Simulation summary

compound	case	functional	remark	result
hydroxylated monoclinic HfO2 (-111) facet with 2.3 terminal OH and 2.3 μ-OH groups per nm²	C atom (bonded to 3 H and C; one of 3 alike) of intact adsorbed GaEt3, coverage = 0.76/nm2	PBEsol ΔSCF on r2SCAN+rVV10 geometries	its lab check passed, but had no case like this	C 1s binding energy (referenced to the vacuum level of the adsorbate-free surface, calibrated to one measured line) 289.42 eV
adsorbate-free Mo (110) facet	Cl atom (bonded to Si, and to Mo of the surface; one of 3 alike) of intact adsorbed SiCl4, coverage = 0.89/nm2	RPBE ΔSCF on r2SCAN+rVV10 geometries	not checked against measurements; at best metastable, as a reacted form is lower	Cl 2p3/2 XPS chemical shift referenced to Cl bonded to Si in the free SiCl4 molecule after addition of the adsorbate-free surface's work function -1.45 eV
amorphous In-Ga-Zn oxide (In:Ga:Zn = 1:3:6)	Zn atom (bonded to 4 O; 3.03 Å from the defect) at an O vacancy (charge +2; the missing O was bonded to 2 Ga and 1 Zn; nearest metals Ga at 1.8 Å, Zn at 2.0 Å, Ga at 2.7 Å, Zn at 3.0 Å and Zn at 3.5 Å)	LAK on r2SCAN geometries	such values missed their lab check; a learned potential made the glass; includes a lasting rearrangement of the glass; the sign means little, as η is near 1	electric quadrupole interaction constant C_Q(⁶⁷Zn) -20.1 MHz
one Rh atom on free-standing pristine monolayer h-BN, at 2% biaxial tension	-	rev-vdW-DF2 on r2SCAN+rVV10 geometries	not checked against measurements	barrier to cross the sheet from its landing position 5.53 eV
one Pd atom on free-standing monolayer 1H-MoS2 with a vacancy of one Mo and three of its S neighbours (cut from the upper face)	where it lands from above	r2SCAN+rVV10	-	Bader effective charge of Pd, positive for electron loss 0.02 e; Hirshfeld-partitioned spin magnetization on Pd 0.08 Bohr magnetons; total magnetic moment 2 Bohr magnetons; d_min(Pd–S) 2.30 Å; d_min(Pd–Mo) 2.92 Å
first transition state in the aqueous cleavage of the Si-O bond of Si(OH)2F-OSi(OH)3 (a cluster model of SiO2) by F⁻ with NH4⁺	3 further explicit waters, etchant at 1 mol/L, its parts already together, associative path; at this point: Si-F forms	ωB97M-V/SMD//B3LYP-D4	-	Si–O(leaving group) Wiberg bond index 0.72; q_IAO(central Si) 1.97 e; IAO charge on the leaving O -1.02 e; Wiberg bond index (WBI) for the incipient Si–F bond 0.17
Ce-doped m-HfO2 (P21/c), 3.12 cat% Ce	fully relaxed, single Hf31CeO64 SQS	DFT-LDA	-	mean strain-clamped static permittivity, electronic plus ionic 17.9; lowest eigenvalue of the clamped static dielectric tensor 14.7; middle principal static relative permittivity at fixed strain 18.5; ε_max^S (static, largest principal value) 20.5
an adlayer of atomic H on Si-terminated Mo5Si3(110)	1.01 nm² cell	rev-vdW-DF2	not checked against measurements	average formation energy per adsorbate at a coverage of 1.0 nm⁻², relative to gas-phase H2 -0.54 eV; average formation energy per adsorbate at a coverage of 4.0 nm⁻², relative to gas-phase H2 -0.43 eV; average formation energy per adsorbate at a coverage of 6.0 nm⁻², relative to gas-phase H2 -0.35 eV; average formation energy per adsorbate at a coverage of 8.0 nm⁻², relative to gas-phase H2 -0.30 eV; average formation energy per adsorbate at a coverage of 9.9 nm⁻², relative to gas-phase H2 -0.25 eV; average formation energy per adsorbate at a coverage of 11.9 nm⁻², relative to gas-phase H2 -0.21 eV
HfO2, tetragonal, S.G. P42/nmc, cation sites 3.12% Sc and 3.12% Nb	fully relaxed, single Hf30ScNbO64 SQS	DFT-LDA	not checked against measurements	average high-frequency dielectric constant ε∞ 5.27
reaction NbH3(cyclo[CCHCHCHCH])(Cp)* → NbH3(Cp)* + cyclo[CCHCHCHCH]* on Si-terminated NbSi2(10-12)	-	rev-vdW-DF2	-	d(Nb–C) at the transition state for the bond being cleaved 3.06 Å; magnitude of the TS imaginary frequency with the slab atoms held fixed 124 cm^-1; net charge on the adsorbate at the saddle point (Bader partitioning) -1.30 e; ZPE correction to the forward barrier -0.02 eV
amorphous Si2N2O network	reaction Si-N + HBr → Si-Br + H-N of one molecule with one Si-N bond, for a single 1.73 Å bond selected for its low transition-state energy, attacked Si coordinated by 1 O and 3 N, leaving N by 3 Si at 93° and 156° to that bond	PBE0-D3(BJ) on r2SCAN+rVV10 geometries	a learned potential made the glass	computed zone-center band gap of the bare supercell before adding the molecule 4.96 eV; computed band gap Eg of the simulation cell (Γ point, pre-reactive complex) 4.94 eV
gas-phase reaction AlH2(OiPr) → AlH2 + OiPr	-	r2SCAN-D4//PBE0-D3(BJ)	not checked against measurements	bond dissociation energy at 298 K (as an enthalpy) 461.2 kJ mol⁻¹
one Pd atom on free-standing monolayer h-BN with a four-atom hole (one N and its three neighbours) whose 6 rim atoms are replaced by O	at the transition state for passing through	r2SCAN+rVV10	-	magnitude of z relative to the sheet midplane 0.00 Å; Bader effective charge of Pd, positive for electron loss 0.05 e; Hirshfeld-partitioned spin magnetization on Pd 0.00 Bohr magnetons; total magnetic moment 0 Bohr magnetons; d_min(Pd–O) 2.57 Å; d_min(Pd–B) 2.94 Å
aqueous complexation reaction [Ga(H2O)6]³⁺ + H3SiO4⁻ = [Ga(H3SiO4)(H2O)5]²⁺ + H2O	ligand, in any protonation state: silicate	DLPNO-CCSD(T)/CBS//B3LYP-D4 plus ωB97M-V/SMD solvation with no outer waters	the same calculation in ωB97M-V/SMD missed its lab check; the method's mean absolute error on like measurements is 9.5 log units	lg K for complex formation at 25 °C 20.5
AlH2F* ⟶ AlH2* + F* at the Al-terminated (110) facet of γ-phase TiAl	-	RPBE//rev-vdW-DF2	-	ETS relative to the gas-phase reactant -1.01 eV
non-crystalline In–Ga–Zn oxide with [In]:[Ga]:[Zn] = 5:1:6	In atom (bonded to 6 O; 3.88 Å from the defect) at an O vacancy holding one H (charge +1; as H on metal; the missing O was bonded to 1 In, 1 Ga and 1 Zn; nearest metals Zn at 1.8 Å, Ga at 2.0 Å, In at 2.7 Å, Zn at 3.3 Å and Zn at 3.4 Å)	r2SCAN meta-GGA	not checked against measurements; a learned potential made the glass; without the cell's charged background, about 0.2 eV higher per unit of positive charge; with the core hole its sign may differ	initial-state contribution to the In 1s binding energy shift from the average over In atoms in the defect-free film 0.27 eV; initial-state indium 1s core-electron binding energy minus that of the same atom without the defect -0.06 eV
V_O–Cl complex near the a-SiO2/a-InGaZnO4 interface, model 2	within non-crystalline InGaZnO4, 1.3 Å from interface no. 2	HISS	one site in one model; a lower structure may be missing; not checked against measurements	binding energy Eb referenced to an isolated Cl atom, positive for a bound state, for the Fermi level at the valence band maximum of amorphous InGaZnO4 0.05 eV; dissociation energy for release of a free Cl atom, EF at midgap of a-InGaZnO4 1.83 eV
gaseous Hf(OH)⁻	triplet, anion of: hydroxohafnium	ωB97X-D3(BJ)	more diffuse functions might bind the anion more; the ion is at best metastable	zero point energy (ZPE) 0.295 eV
Ti(CH3CH(CH3)O)3(CH3C(CH3)O) adsorbed on Al-terminated Al3Ti(110)	-	RPBE//rev-vdW-DF2	the same calculation in rev-vdW-DF2 missed its lab check	formation energy referenced to solid Ti and gas-phase CH4, H2O and H2 7.16 eV
breaking of the silicon-silicon bond in Si(SiH3)2(OH)-SiH3 (a molecular model of silicon) by liquid water	extra explicit H2O: 2, medium: pure water, mechanism: direct with no adduct	PBE0-D3(BJ)/SMD//B3LYP-D4	this method missed its lab check	G_rel of the reactant complex (RC) at 25 °C, with the infinitely separated reactants set to zero 9.6 kJ mol⁻¹; ΔG(separated reactants → TS, 25 °C) for concerted Si–O formation, Si–Si cleavage and 4 H transfers 118.6 kJ mol⁻¹; ΔG of the product complex vs. separated reactants (25 °C) -52.6 kJ mol⁻¹
bare (0001) face of ruthenium	tetrakis(tert-butoxo)hafnium adsorbed on a full inhibitor layer of 3-hexyne (bound by hexyne → C6H9* + ½ H2; 3.2 per nm²), at a gas pressure of 10 Pa, in a 1.57 nm² simulation cell	transition-state theory on optB88-vdW//r2SCAN+rVV10	not checked against measurements; with estimated vibrations	base-10 logarithm of the equilibrium fractional coverage of the intact adsorbate at 250 °C, without reactions -5.3
cubic diamond (C)	substitutional Mo	HSE06 hybrid DFT	-	shortest Mo–C bond length, q = -1 1.85 Å; Δr(Mo) from the lattice site, q = -1 0.00 Å
Cl-terminated Ge(100)-(2×1) (one Cl per dimer atom)	etch step (*Ge)2(*GeCl)GeCl + H2O(g) + H2O(g) → (*Ge)2(*GeCl)Ge(OH) + HCl(g) + H2O(g) (H2O replacing Cl, with a second H2O as the proton's relay), 1.28 nm² supercell	r2SCAN+rVV10	the saddle may be that of another motion	ΔZPE‡ (relative to the adsorbed state) -0.06 eV; transition-state ZPVE relative to that of the separated reactants 0.09 eV
bare (110) face of tungsten	reaction MoCl5 → MoCl4* + Cl* at a full inhibitor layer of trichloro(propyl)silane (bound by Si(nPr)Cl3 → SiC3H7* + 3 Cl*; 1.3 per nm²), less one molecule per cell,, 1.48 nm² surface unit cell	optB88-vdW//r2SCAN+rVV10	not checked against measurements; other bonds change too; the inhibitors move aside, over an unknown barrier	ΔE, separated reactants → adsorbed products -6.62 eV